DFT results

[HSE06] gallium on the silicon site near the interface of a-SiO2 on a-InGaZnO4, 0.1 Å into the amorphous SiO2 from interface 1, at a site bonded to 4 O (remark: one site in one model; involves a charge at which the stack's own anions bond to each other; not converged with the cell's size; this method missed its lab check): trap energy E_T − E_V for the +1/0 transition, with respect to the a-InGaZnO4 valence band = 0.16 eV, thermodynamic transition level (+1/0), energy below the conduction band minimum of amorphous InGaZnO4 = 2.47 eV, trap energy E_T − E_V for the +1/0 transition, with respect to the a-SiO2 valence band = 0.54 eV, thermodynamic transition level (+1/0), energy below the conduction band minimum of amorphous SiO2 = 6.93 eV
[HISS] V_O + SH complex near the a-Al2O3/a-InGaZnO4 interface, 0.2 Å into the amorphous InGaZnO4 from interface 1 (remark: one site in one model; a metastable level in HSE06; the glass itself may hold the carrier; the passivant doesn't stay bonded at the defect; an unsure charge correction; its depth differs with its charge; the same calculation in HSE06 missed its lab check): trap energy E_T − E_V for the +5/+4 transition, with respect to the a-InGaZnO4 valence band = 3.02 eV